Relaxed structures from a DFT study of an extra O atom in amorphous MoN

They can include metastable forms, forms that only their symmetry keeps from distorting, and reference structures, such as a clean host or a free molecule. Many lattices were held, and may come from another functional. Learned potentials proposed many of the starting structures, and made any amorphous part.

A cell of the glass with one added O atom (56 Mo, 56 N and 1 O atoms), relaxed in r2SCAN:
113
Lattice="10.9723 0.0821 -0.1936 0.0798 10.902 0.2271 -0.1949 0.2266 11.0005" pbc="T T T"
N 4.153 0.123 0.015
Mo 0.99 3.568 0.08
N 8.913 8.458 0.079
N 2.031 5.357 0.279
Mo 5.848 9.806 0.4
Mo 8.885 0.922 0.539
Mo 8.276 3.755 0.509
N 1.142 7.686 0.498
Mo 5.771 2.87 0.618
N 0.638 10.199 0.766
Mo 3.085 6.856 1.194
N 4.419 8.463 1.158
N 7.58 10.491 1.195
N 4.103 3.702 1.455
Mo 1.129 0.956 1.554
N 6.717 6.834 1.587
Mo 0.575 6.096 1.666
Mo 5.453 5.183 2.03
N 9.641 7.025 2.007
Mo 8.07 8.613 1.975
N 10.137 1.14 2.105
Mo 1.459 8.937 2.092
Mo 3.74 10.274 2.114
N 0.934 3.072 2.171
N 5.913 1.792 2.323
N 8.886 4.004 2.348
N 2.893 1.107 2.488
Mo 2.616 4.539 2.455
Mo 8.081 5.787 2.626
Mo 5.666 8.143 2.75
N 3.966 6.234 3.023
Mo 6.61 10.803 2.995
N 10.903 9.288 3.158
Mo 7.08 3.2 3.288
Mo 9.912 2.694 3.407
N 0.939 5.584 3.668
N 8.145 9.642 3.717
N 6.481 5.104 3.84
Mo 10.664 7.325 3.813
N 2.717 9.043 3.753
Mo 9.745 10.772 3.811
Mo 4.433 1.433 3.86
Mo 1.745 2.142 3.9
N 3.324 3.446 4.045
Mo 2.414 6.998 4.172
N 9.044 6.202 4.452
N 5.908 8.204 4.792
N 5.879 10.941 4.837
N 1.334 0.445 4.856
N 5.828 2.549 4.939
N 8.53 3.425 4.909
Mo 8.143 7.953 4.866
Mo 5.099 6.253 4.968
Mo 4.286 9.64 5.045
N 0.205 2.81 5.151
Mo 1.73 4.368 5.182
Mo 1.014 9.277 5.208
Mo 7.879 1.626 5.454
N 10.112 8.344 5.507
Mo 7.624 5.361 5.606
N 3.229 5.735 5.665
Mo 10.737 0.961 5.809
Mo 4.293 3.532 5.887
N 9.024 10.939 5.861
Mo 5.37 0.972 6.349
N 5.762 4.742 6.325
O 0.224 5.334 6.315
Mo 2.723 0.896 6.353
Mo 9.976 3.725 6.425
N 2.76 9.491 6.417
N 2.399 2.943 6.68
Mo 2.822 7.484 6.787
Mo 6.086 8.242 6.789
Mo 0.328 7.289 7.133
Mo 9.754 9.467 7.242
N 5.273 10.005 7.233
N 7.153 1.759 7.261
N 8.605 4.89 7.322
N 7.848 8.639 7.689
Mo 5.571 5.965 7.831
Mo 1.284 4.313 7.883
N 4.462 7.654 7.931
N 10.75 11.115 7.956
N 10.797 2.949 8.074
Mo 1.565 9.906 8.091
Mo 7.997 6.6 8.166
N 1.794 6.262 8.256
Mo 3.656 2.589 8.398
N 2.558 0.887 8.496
N 0.217 8.456 8.786
Mo 6.253 1.883 8.886
Mo 4.401 10.74 8.91
Mo 9.769 4.541 8.996
Mo 10.551 1.484 9.428
N 2.348 3.728 9.521
N 2.868 9.309 9.514
Mo 7.85 9.482 9.493
N 5.142 3.376 9.607
N 4.787 6.027 9.7
N 6.349 10.905 9.662
N 8.102 5.412 9.944
Mo 0.638 6.61 9.906
Mo 4.289 8.04 9.931
N 9.161 11.091 10.066
Mo 10.43 9.372 10.223
N 6.247 8.309 10.276
N 9.836 3.244 10.598
Mo 3.775 4.59 10.553
Mo 2.116 10.973 10.604
N 7.292 2.252 10.732
Mo 6.472 6.255 10.737
N 1.258 1.886 10.754
Mo 9.232 6.785 10.901

A cell of the glass after its guest was taken out (56 Mo and 56 N atoms), relaxed in r2SCAN:
112
Lattice="10.9723 0.0821 -0.1936 0.0798 10.902 0.2271 -0.1949 0.2266 11.0005" pbc="T T T"
N 4.134 0.101 0.02
Mo 1.013 3.568 0.072
N 8.918 8.472 0.084
N 2.029 5.363 0.273
Mo 5.847 9.803 0.403
Mo 8.891 0.919 0.496
Mo 8.302 3.772 0.485
N 1.135 7.687 0.517
Mo 5.789 2.889 0.634
N 0.658 10.179 0.78
Mo 3.072 6.849 1.207
N 4.42 8.449 1.156
N 7.594 10.49 1.2
Mo 1.114 0.961 1.537
N 4.113 3.693 1.505
N 6.708 6.824 1.579
Mo 0.58 6.079 1.673
N 9.635 7.006 2.017
Mo 8.07 8.606 1.977
N 10.126 1.104 2.065
Mo 5.448 5.194 2.062
Mo 1.437 8.919 2.124
Mo 3.757 10.248 2.135
N 0.885 3.06 2.163
N 5.932 1.786 2.326
N 8.883 3.993 2.328
Mo 2.563 4.516 2.441
N 2.892 1.106 2.477
Mo 8.078 5.777 2.623
Mo 5.662 8.129 2.754
N 3.933 6.192 3.037
Mo 6.612 10.792 2.997
N 10.876 9.24 3.19
Mo 7.08 3.191 3.291
Mo 9.921 2.675 3.373
N 0.904 5.528 3.657
N 8.14 9.616 3.73
N 6.489 5.084 3.845
N 2.718 9.01 3.756
Mo 9.736 10.757 3.788
Mo 4.434 1.412 3.853
Mo 1.706 2.047 3.909
Mo 10.681 7.272 3.859
N 3.106 3.499 4.137
Mo 2.394 6.962 4.189
N 9.047 6.164 4.459
N 1.399 0.363 4.834
N 5.912 8.201 4.797
N 5.878 10.943 4.838
N 5.787 2.554 4.918
N 8.544 3.428 4.894
Mo 8.15 7.919 4.878
Mo 5.108 6.255 4.96
N 0.222 2.827 5.13
Mo 4.288 9.639 5.055
Mo 1.026 9.234 5.223
Mo 1.591 4.487 5.341
Mo 7.892 1.63 5.453
Mo 7.616 5.359 5.613
N 10.136 8.284 5.562
Mo 10.787 0.951 5.741
N 3.242 5.744 5.679
N 9.04 10.95 5.837
Mo 4.247 3.562 5.882
Mo 2.723 0.939 6.343
Mo 5.36 0.99 6.348
Mo 10.035 3.777 6.298
N 5.756 4.736 6.319
N 2.769 9.49 6.43
N 2.391 3.006 6.721
Mo 2.838 7.471 6.797
Mo 6.089 8.256 6.792
Mo 0.371 7.212 7.141
N 7.147 1.779 7.247
Mo 9.776 9.486 7.239
N 5.276 10.02 7.23
N 8.647 4.941 7.292
N 10.674 0.257 7.683
N 7.861 8.653 7.683
Mo 5.563 5.962 7.834
N 4.475 7.664 7.936
N 10.776 3.057 7.997
Mo 1.363 4.384 7.979
Mo 1.547 9.9 8.074
Mo 7.979 6.611 8.156
N 1.837 6.255 8.298
Mo 3.694 2.583 8.403
N 2.563 0.883 8.478
N 0.209 8.457 8.778
Mo 6.261 1.886 8.886
Mo 9.812 4.658 8.931
Mo 4.404 10.738 8.918
Mo 10.517 1.551 9.372
N 2.86 9.298 9.496
Mo 7.854 9.488 9.493
N 5.144 3.364 9.642
N 2.384 3.668 9.585
N 4.778 6.03 9.708
N 6.353 10.914 9.669
N 8.13 5.437 9.936
Mo 0.633 6.645 9.914
Mo 4.279 8.044 9.945
N 9.184 11.09 10.032
Mo 10.437 9.383 10.223
N 6.251 8.312 10.272
N 9.844 3.309 10.493
Mo 3.786 4.597 10.598
Mo 2.123 10.979 10.597
N 1.216 1.865 10.708
N 7.303 2.27 10.735
Mo 6.481 6.255 10.726
Mo 9.236 6.805 10.917

A cell of the glass with one added O atom (56 Mo, 56 N and 1 O atoms), relaxed in r2SCAN:
113
Lattice="10.7448 -0.1602 0.0032 -0.1584 11.0033 0.1257 0.0035 0.1262 10.7966" pbc="T T T"
N 1.923 3.945 0.051
O 10.079 6.999 0.342
Mo 5.907 5.662 0.543
Mo 7.933 7.276 0.58
N 2.105 8.155 0.628
N 7.659 2.077 0.717
N 1.723 10.916 0.704
N 10.203 2.548 0.827
N 7.967 5.249 0.8
Mo 0.255 9.008 0.8
Mo 8.492 10.098 0.853
N 5.65 3.745 1.036
N 3.965 5.793 1.115
Mo 0.169 0.878 1.228
Mo 3.64 3.628 1.197
N 4.626 0.169 1.277
Mo 5.909 9.527 1.503
Mo 5.744 1.814 1.595
Mo 0.809 3.814 1.821
N 0.956 5.827 1.83
N 6.101 7.474 1.847
Mo 3.168 9.636 1.756
N 9.213 8.539 1.983
Mo 2.634 6.807 2.121
Mo 2.72 1.227 2.251
N 9.113 0.151 2.367
Mo 8.904 2.348 2.44
Mo 10.339 6.951 2.629
Mo 7.982 5.077 2.776
N 1.009 0.298 3.017
N 4.16 2.5 2.999
N 6.946 1.716 3.248
Mo 5.268 6.128 3.342
Mo 7.651 7.747 3.3
N 2.91 8.399 3.277
Mo 10.238 9.662 3.451
Mo 7.174 10.693 3.561
N 3.395 10.805 3.694
Mo 0.492 2.054 3.931
N 1.137 3.967 3.884
Mo 3.086 3.968 3.919
N 6.443 4.607 3.964
N 3.195 5.971 3.955
Mo 5.187 0.965 4.181
Mo 9.98 4.426 4.308
Mo 4.597 9.248 4.268
N 9.365 2.344 4.511
N 0.035 6.415 4.474
N 8.453 9.232 4.548
N 6.071 7.499 4.614
Mo 1.718 7.53 4.72
Mo 7.46 3.041 4.768
Mo 1.944 0.145 4.881
N 0.811 9.355 5.126
N 6.162 10.454 5.339
Mo 7.337 5.901 5.421
Mo 9.946 7.856 5.402
N 5.746 2.317 5.604
N 3.564 0.865 5.859
N 1.007 1.776 5.917
N 3.458 3.632 5.891
Mo 3.627 5.686 5.898
N 3.665 8.12 5.912
Mo 9.679 1.181 6.331
N 10.587 4.25 6.382
N 5.533 5.667 6.457
N 8.092 2.541 6.648
Mo 7.763 9.702 6.559
Mo 4.295 10.183 6.636
N 0.812 7.36 6.708
Mo 5.735 7.783 6.728
Mo 6.797 0.934 6.812
Mo 1.663 3.59 6.806
Mo 4.521 2.272 7.109
N 8.463 5.707 7.066
N 9.398 8.657 7.265
Mo 0.723 9.403 7.285
Mo 2.286 0.783 7.552
N 0.22 0.339 7.701
Mo 2.655 7.658 7.743
N 5.999 9.724 7.724
N 8.48 0.218 7.781
Mo 0.61 5.687 7.785
Mo 9.269 3.569 7.896
N 2.823 9.687 7.892
Mo 8.054 7.305 8.011
N 4.68 3.834 8.363
N 1.78 2.633 8.539
Mo 5.384 5.694 8.462
N 4.612 7.584 8.53
N 5.963 1.537 8.629
Mo 10.684 1.664 8.995
Mo 2.877 4.527 9.019
N 7.644 3.556 9.078
Mo 9.547 9.907 9.082
N 3.414 0.706 9.238
N 2.105 6.372 9.309
N 10.143 4.871 9.364
N 0.501 9.369 9.514
Mo 7.874 1.532 9.567
N 6.832 6.657 9.641
Mo 6.107 8.661 9.611
N 8.21 8.6 9.755
Mo 5.863 3.279 9.899
Mo 2.425 9.862 9.895
Mo 5.118 0.369 10.14
N 9.617 0.527 10.274
Mo 3.662 7.289 10.334
Mo 2.357 2 10.485
Mo 0.615 5.831 10.582
N 6.757 10.505 10.562
Mo 8.858 3.805 10.721
N 4.373 9.27 10.653

A cell of the glass with one added O atom (56 Mo, 56 N and 1 O atoms), relaxed in r2SCAN:
113
Lattice="10.7086 -0.1 0.0716 -0.1026 10.9408 0.0457 0.0728 0.0452 10.838" pbc="T T T"
Mo 5 2.839 0.083
Mo 5.519 8.118 0.094
Mo -0.014 10.536 0.133
N 1.728 2.5 0.465
Mo 2.925 4.129 0.534
Mo 10.391 4.881 0.558
N 1.993 10.717 0.716
Mo 1.896 6.89 0.81
Mo 7.867 2.828 0.927
N 3.609 8.166 1.037
N 6.349 1.345 1.093
Mo 10.485 2.11 1.068
Mo 7.89 10.863 1.123
N 8.454 4.795 1.532
N 6.184 6.551 1.53
N 6.141 9.584 1.597
Mo 7.625 8.134 1.7
N 3.944 2.781 1.854
N 3.18 5.709 1.929
Mo 2.448 1.3 2.02
N 0.387 3.978 2.019
N 0.385 6.452 2.045
Mo 10.292 8.167 2.053
N 8.812 1.484 2.227
Mo 2.67 9.364 2.423
N 4.007 0.074 2.746
N 6.638 3.372 2.721
N 0.654 9.702 2.724
N 8.696 9.691 2.679
Mo 4.604 6.924 2.758
Mo 6.916 5.251 2.969
N 8.687 6.986 2.991
Mo 10.279 0.235 3.097
Mo 5.391 1.781 3.07
Mo 9.707 5.148 3.168
Mo 3.844 4.236 3.334
Mo 2.082 6.661 3.595
N 1.39 1.052 3.711
Mo 0.902 3.076 3.682
Mo 5.282 9.709 3.69
Mo 7.839 2.13 3.92
N 6.648 0.4 4.013
N 9.54 3.34 4.096
N 2.058 4.639 4.309
N 6.555 8.254 4.389
N 3.958 6.569 4.631
Mo 0.984 9.1 4.624
Mo 3.118 0.353 4.669
Mo 7.987 9.861 4.66
N 4.983 3.114 4.807
N 9.195 0.682 4.872
N 7.094 5.33 4.983
N 9.726 5.841 5.072
Mo 8.191 7.294 5.094
Mo 3.49 8.433 5.102
N 9.676 8.709 5.145
Mo 5.16 5.166 5.418
Mo 3.075 3.24 5.546
Mo 0.338 0.897 5.628
Mo 8.526 4.046 5.633
Mo 5.865 1.223 5.717
Mo 0.735 5.455 5.664
N 1.433 7.356 5.681
N 1.131 2.658 5.779
N 7.37 2.424 5.942
N 1.535 10.397 6.093
Mo 5.967 8.904 6.288
N 3.906 1.245 6.411
Mo 8.45 0.561 6.877
N 3.876 4.502 6.993
N 5.49 6.802 7.027
N 8.401 6.869 7.043
N 3.986 9.173 6.952
Mo 9.002 8.959 7.093
N 6.26 10.727 7.227
Mo 1.994 8.607 7.314
Mo 0.354 3.476 7.449
N 10.237 1.403 7.553
N 9.019 3.798 7.615
N 0.433 5.579 7.69
O 5.983 3.228 8.031
N 0.002 8.708 8.01
Mo 4.391 0.057 8.065
Mo 0.418 10.729 8.091
Mo 3.988 2.619 8.177
Mo 5.499 5.16 8.27
N 2.612 6.843 8.322
N 1.939 2.638 8.429
Mo 2.297 4.846 8.373
Mo 9.098 5.639 8.354
Mo 7.045 7.464 8.386
Mo 4.328 7.793 8.47
N 7.763 1.333 8.646
N 2.311 10.476 8.68
Mo 7.664 3.318 9.149
Mo 7.12 10.251 9.103
Mo 0.75 7.078 9.235
Mo 9.599 1.37 9.515
N 4.078 4.217 9.622
N 4.508 1.298 9.742
N 5.642 6.566 9.682
N 4.373 9.437 9.708
Mo 2.426 1.293 9.843
N 9.405 6.329 10.227
N 8.804 10.46 10.229
N 1.494 5.241 10.291
N 9.567 3.277 10.351
Mo 8.969 8.381 10.424
Mo 2.455 9.151 10.366
N 6.598 4.091 10.727
Mo 7.386 5.998 10.725
Mo 5.527 10.78 10.785
N 0.37 8.443 10.854
